Computed values

Task: estimate the DFT-LDA result for B2 TiPd (Pm-3m, no. 221) (under an applied pressure of 2.5 GPa).
Answer: density of states within about 0.2 eV of the Fermi level 1.490 states/eV per atom and mean Fermi velocity 3.740 10⁵ m/s

Task: estimate the revTPSS result for Ti2RuSi2 (P4/mbm, no. 127) (uniaxially strained by -2.4% along [100]).
Answer: density of states within about 0.2 eV of the Fermi level 0.565 states/eV per atom

Task: estimate the DFT (PBEsol) result for CoGaAl2 (Cmcm, no. 63) (under biaxial strain of -2% in the (010) plane).
Answer: density of states within about 0.2 eV of the Fermi level 0.346 states/eV per atom, energy relative to the unstrained cell 6.767 meV/atom and mean in-plane stress, positive in tension -4.106 GPa

Task: estimate the DFT (PBEsol) result for PtCd8 (I4/mmm, no. 139).
Answer: density of states within about 0.2 eV of the Fermi level 0.337 states/eV per atom

Task: estimate the r2SCAN meta-GGA result for Sr3PtAl2InGe2 (Amm2, no. 38) (fixed Sr3PtAl2InSn2 cell).
Answer: density of states within about 0.2 eV of the Fermi level 0.430 states/eV per atom

Task: estimate the r²SCAN+D3(BJ) result for WHf2SSe5 (Cm, no. 8) (fixed VHf2SSe5 cell).
Answer: density of states within about 0.2 eV of the Fermi level 0.502 states/eV per atom

Task: estimate the SCAN result for TiNbGe2Si2 (C2) (-2.4% uniaxial strain along [010]).
Answer: density of states within about 0.2 eV of the Fermi level 0.266 states/eV per atom

Task: estimate the r²SCAN+rVV10 result for Sc2Ir (I4/mcm, no. 140).
Answer: density of states within about 0.2 eV of the Fermi level 1.073 states/eV per atom

Q: What does PBEsol+D3(BJ) give for SrCd2InGe (I4mm, no. 107)?
A: The density of states within about 0.2 eV of the Fermi level is 0.232 states/eV per atom.

Task: estimate the DFT (PBEsol) result for chi-WCo3 (under biaxial strain of +0.8% in the (10-10) plane).
Answer: density of states within about 0.2 eV of the Fermi level 0.750 states/eV per atom, spin polarisation near the Fermi level -4.28 %, largest spin moment on one atom 0.338 μB, energy relative to the unstrained cell 2.481 meV/atom and mean in-plane stress, positive in tension 4.635 GPa

Task: estimate the DFT (PBEsol) result for Mn2Fe3Co5 (P4/mmm).
Answer: density of states within about 0.2 eV of the Fermi level 1.381 states/eV per atom, spin polarisation near the Fermi level 24.40 % and largest spin moment on one atom 2.111 μB

Q: What does DFT-LDA give for CaYSeS (R3m, no. 160)?
A: The density of states within about 0.2 eV of the Fermi level is 0.330 states/eV per atom and the mean Fermi velocity is 6.538 10⁵ m/s.